Compound  Symmetry  Case  Theory  T_N (fit to magnetic configurations) [K]  experiment
CrNiO4  Cmcm  transition: Néel  r2SCAN fit to orders, Monte Carlo  19  Néel temperature = 23 K (orthorhombic)